[RPBE] InAs (indium(III) arsenide) [F4̄3m, No. 216], isotropic in-plane tensile strain, (100) orientation, out-of-plane lattice spacing optimized (remark: not checked against measurements): biaxial σ_ideal (true stress, first peak) = 7.16 GPa, engineering strain at the ideal biaxial strength = 20 %
[HSE06 on r2SCAN geometries] InAs (space group F-43m) doped with 5.6×10²⁰ cm⁻³ Hg occupying 3.12% of the In sublattice, periodically repeated neutral impurity, at the pure host's r2SCAN+rVV10 lattice constants, SOC not included (remark: not checked against measurements): ΔE_V on doping (host-core aligned) = 0.116 eV, retained spectral weight at the valence band maximum (VBM) = 95 %, Hg-projected weight of the valence-band edge = 3.0 %, host-core-aligned shift of the conduction band minimum (CBM) with doping = 0.036 eV, spectral weight retained by the conduction band edge = 100 %, atom-projected weight of Hg at the conduction band edge E_C = 1.4 %
[r2SCAN+rVV10] clean Si(111)-2×2 with adatoms, reaction Si(SiH3)4(g) → Si(SiH3)3* + SiH3* (dissociative adsorption; Si(SiH3)3 goes to the Si adatom and SiH3 to the Si rest atom) at an adatom and the nearest rest atom (bare Si and bare Si), 1.54 nm² cell (remark: not checked against measurements): E_ads before reaction (negative = bound) = -0.58 eV, energy change on going from the separated reactants to the product = -2.43 eV
[PBEsol ΔSCF on r2SCAN+rVV10 geometries] amorphous HfO₂ surface at a coverage of 6.7 F atoms per nm², surface Hf atom (bonded to 3 O and 3 F, and to O of the adsorbate; 2.7 Å below the adsorbate-free surface's top heavy atom) beside intact adsorbed acetic acid, at a coverage of 0.84/nm² (remark: its lab check passed, but had no case like this; one small patch, and a learned potential made the glass; the surface is metastable, as it has a lower form; at best metastable, as a reacted form is lower; a bond of the surface opens; less sure for a transition metal in a compound): Hf 4f7/2 relative binding energy (substrate line set to zero) = 0.63 eV
[binary-encounter-Bethe (BEB) theory on G0W0 levels//ωB97X-D3(BJ)] gaseous WCp, name: (cyclopentadienyl)tungsten (remark: not checked against measurements; a ground state's spin is unsure; a structure keeps a stray imaginary mode): electron-impact ionisation rate coefficient for Maxwellian electrons at kT = 2 eV = 3.1e-15 m³/s, electron-impact ionisation rate coefficient for Maxwellian electrons at kT = 3 eV = 1.3e-14 m³/s, electron-impact ionisation rate coefficient for Maxwellian electrons at kT = 5 eV = 5.3e-14 m³/s, electron-impact ionisation rate coefficient for Maxwellian electrons at kT = 10 eV = 1.9e-13 m³/s
[HSE06 (relaxed in HSE06)] a-In-Ga-Zn-O (In:Ga:Zn = 3:2:1) containing an Cl_i defect, at a site hosting a chloride anion at q = -1, Cl coordinated to two In (2.60 Å, 2.69 Å), E_F = E_C, ½Cl₂ reference (remark: a learned potential made the glass; not checked against measurements; one site in one model; includes a lasting rearrangement of the glass): formation energy in charge state -1 = -1.04 eV
[HISS] monoclinic zirconium dioxide [P2₁/c, No. 14], Zr interstitial (Zrᵢ), total magnetic moment 0 μB for q = +2 and 1 μB for q = +1: total mass-weighted distortion ΔQ (+2/+1) = 1.83 amu^½ Å, max. atomic displacement, +2/+1 = 0.12 Å
[r2SCAN+rVV10] clean GaAs(110), etch step *GaCl2 + Cl2(g) → *GaCl2-Cl + Cl (on 1 As), where Cl is shared with Ga (Cl2 splitting its Cl-Cl bond; once the site has reacted with 2 Cl2), cell area 1.35 nm² (remark: charges from the smooth valence density): Σq_Bader (gas-derived atoms, products adsorbed) = -1.04 e
[HISS] interstitial H near the interface of Al2O3 on Al0.25Ga0.75N(0001), 2.1 Å into the amorphous Al2O3 from interface 2, the N face, (000-1), of Al0.25Ga0.75N against Al2O3, bonded to 1 O at charge +1, bonded to 2 Al at charge -1 (remark: one site in one model; shallow levels aren't counted; its depth differs with its charge): stable charge state at the VBM of Al₀.₂₅Ga₀.₇₅N = 1 e, most stable defect charge when the Fermi energy is at the bottom of the Al₀.₂₅Ga₀.₇₅N conduction band = -1 e
[DD-PBE0 on HSE06 geometries] zincblende SiGe, Cd replacing Si (Cd(Si)), an ordered alloy, charge -1, spin 1/2, about Cs symmetry, nucleus: Cd with 4 Ge at 2.51 to 2.63 Å, part of the defect, 2.63 Å from the atom with the most spin (remark: sensitive to the k-mesh; the isotropic part lacks core polarization): Fermi contact coupling constant of ¹¹¹Cd = 68.3 MHz, ¹¹¹Cd dipolar hyperfine constant A_dip (A∥ = A_iso + 2A_dip) = -50.9 MHz
[r2SCAN ΔSCF on r2SCAN+rVV10 geometries] am-InGaZnO₄ with a surface OH concentration of 6.9 per nm², Ga atom (bonded to 3 N, and to O of the surface) of intact adsorbed Ga(NMe2)3, at a coverage of 0.86/nm² (remark: its lab check passed, but had no case like this; one small patch, and a learned potential made the glass; the surface is metastable, as it has a lower form; its calibration, in a metal, may not carry over; a bond of the surface opens): Ga 2p3/2 BE (vs. E_vac of the adsorbate-free surface, one-point calibration to experiment) = 1121.98 eV
[HSE06-D3(BJ)//r2SCAN+rVV10] bare Cu2O(111), etch step Br2(g) → 2 Br (each on 1 Cu), with the surface's Cu-Cu formed, and Cu-Cu and Cu-Cu parted (Br2 breaking its Br-Br bond), 1.24 nm² cell (remark: not checked against measurements; its electronic state is in doubt; the surface is metastable, as it has a lower form): E_rxn (product minus isolated reactants) = -3.30 eV